Calculated properties

AlB$_7$P$_8$ (Pmm2)
functional: optB88-vdW
electron effective mass: 0.34 mₑ

YAl$_4$BN$_6$ (P3m1)
functional: LDA
electron effective mass: 1.57 mₑ

Ca2AuN (Fm-3m), at 7.5 GPa
functional: AM05
remark: doubtful: the gap is so narrow that the bands may be inverted
electron effective mass: 0.13 mₑ

ordered Cd$_{0.25}$Zn$_{0.75}$S (P3m1), -2.4% uniaxial strain along [1-100]
functional: PBE
electron effective mass: 0.17 mₑ